With rev-vdW-DF2, we obtain for H2O2 on Ir(111) with 2.9 preadsorbed CH2CHCH2 per nm² (supercell area of 1.03 nm²) a r(O–H) within the adsorbate of 1.00 Å and an intra-adsorbate O–O bond length of 1.46 Å.